Calculated properties

Q: What does r2SCAN meta-GGA give for an H atom (of a hydroxyl; nearest O at 0.983 and 1.90 Å; its O has In at 2.13 Å (which has 5 O), In at 2.16 Å (5 O)) at interstitial H (charge -1; as a hydroxyl; nearest metals In at 2.4 Å, In at 2.7 Å, In at 2.7 Å, In at 3.0 Å and Ga at 3.2 Å) in amorphous In-Ga-Zn oxide (In:Ga:Zn = 3:1:1) (remark: such values missed their lab check, which had only other elements; a learned potential made the glass; the structure isn't a minimum in HSE06; it may ionize in a larger cell; metals trap two of the electrons, and in HSE06 such forms are almost never as stable as charge +1)?
A: The NQCC C_Q for ²H is 0.243 MHz and the EFG asymmetry parameter η is 0.06.